Calculations on Ga4Al3P6As (R3m, no. 160) with DFT-PBEsol yield an atomic volume of 20.6 Å³/atom.

Calculations on InSiTe3 (P-31m) (+1% biaxial strain in the (0001) plane) with HSE06+D3 yield a computed smallest valence-to-conduction band gap at the same k-point of 1.318 eV, an E_strained − E_unstrained of 1.871 meV per atom and an average of the two in-plane principal stresses (tension taken as positive) of 0.946 GPa.

With DFT-r2SCAN, we obtain for PbHg2SnS4 (Pmmm) (remark: doubtful) an E_f of -0.29 eV per atom.

Calculations on CaSc2FeS6 (R-3) with SCAN yield an electronic density of states near the Fermi level (within about 0.2 eV) of 0.514 states/eV per atom, a spin polarisation in the vicinity of the Fermi level of -97.85 % and a maximum site-projected spin moment of 1.685 Bohr magnetons.

With SevenNet-l3i5 (machine-learned potential), we obtain for GdCuO2 (R-3m, no. 166) a G_VRH of 29.59 GPa, a Young's modulus (Voigt–Reuss–Hill average) of 81.53 GPa, an elastic modulus C11 of 153.0 GPa, an elastic modulus C12 of 62.19 GPa, an elastic modulus C13 of 87.57 GPa and an elastic modulus C33 of 268.8 GPa.

Calculations on MgNbCo2 (Fm-3m, no. 225) with WC yield a total magnetic moment per atom of 0.24 μ_B/atom.

With HSEsol, we obtain for TaCoPd6 (P-6m2) (on the lattice of TaNbPd6) a computed band gap of 0.00 eV.

Calculations on chalcopyrite CdSiAs2 (under biaxial strain of -2.25% in the (100) plane) with TASK yield a hole effective mass (harmonic mean over directions) of 0.218 m_0.

Calculations on ZrCuAl (Imma, no. 74) with DFT-HSE06 yield an E_f of -0.44 eV per atom.

Experimentally, Ni0.8Mn0.2 (alloy) has an ordered moment of 0.98 μB (for Mn, 96 K, in 20 kOe field, neutron diffuse scattering). Calculations on MnNi4 (I4/m, no. 87) with BEEF-vdW yield an electronic density of states near the Fermi level (within about 0.2 eV) of 1.095 states/eV per atom, a spin polarisation in the vicinity of the Fermi level of -56.38 % and a maximum site-projected spin moment of 3.229 Bohr magnetons.

With DFT-PBEsol, we obtain for In3AlP2Sb2 (P3m1, no. 156) (under biaxial strain of -1% in the (10-10) plane) an atomic volume of 28.1 Å³/atom.

With r2SCAN+rVV10, we obtain for TiMo3S2Te6 (P3m1, no. 156) (at p = 4.5 GPa) an electronic density of states near the Fermi level (within about 0.4 eV) of 0.302 states/eV per atom.

With DFT-r2SCAN, we obtain for PdCu8 (I4/mmm, no. 139) (+1.2% uniaxial strain parallel to [001]) an a of 7.642 Å, a lattice parameter c of 3.677 Å, a ρ of 9.509 g/cm³, a ⟨d_NN⟩ of 2.510 Å, a shortest center-to-vertex distance in the Pd coordination polyhedron of 2.578 Å and a longest center-to-vertex distance in the Pd coordination polyhedron of 2.603 Å.

With DFT (LDA), we obtain for HfSn3S5Te3 (P3m1, no. 156) a computed band gap of 0.00 eV.

Calculations on Hf2Pd3Au4 (C2/m, no. 12) (+2.4% uniaxial strain parallel to [010]) with DFT-r2SCAN yield a computed band gap of 0.00 eV.

With DFT-PBEsol, we obtain for Be2Mg3Se2Te3 (R3m, no. 160) (under biaxial strain of +1% in the (0001) plane) an atomic volume of 26.3 Å³/atom.